DFT results

SrPbF4 (space group R-3m) by PET-MAD-S 1.6+D3(BJ) (machine-learned potential) => energy of formation -3.5 eV/atom